First-principles data

4H-SiC, O-P pair (O_C–P_C), 4H polytype, charge +1, on the C site with 4 Si at 1.89 Å, atom: P with 4 Si at 2.16 to 2.24 Å, part of the defect; r2SCAN ΔSCF (remark: such values missed their lab check, which had only other elements); P 2p core-level binding energy shift relative to substitutional P on the Si site in charge state +1 -3.02 eV; initial-state P 2p binding-energy shift with respect to the P_Si defect with charge +1 -2.85 eV; P 2p XPS shift due to final-state effects (referenced to phosphorus substituting for silicon in the +1 charge state) -0.17 eV
α-quartz SiO2 (space group P3_221), P-Zr pair (P_Si–Zr_Si), charge +1, atom: P with 4 O at 1.51 to 1.54 Å, part of the defect; PBEsol ΔSCF on r2SCAN geometries (remark: such values missed their lab check, which had only other elements); P 2p core-level binding energy shift relative to substitutional P on the Si site in charge state +1 -0.45 eV
InP, vacancy-H pair (V_In–H_i), charge -2, atom: P with 1 H at 1.42 Å and 3 In at 2.56 Å, 1.4 Å from the defect; HSE06 ΔSCF on r2SCAN geometries (remark: such values missed their lab check, which had only other elements; one k-point can split like atoms by about 0.3 eV); change in phosphorus 2p binding energy from its perfect-crystal value 0.00 eV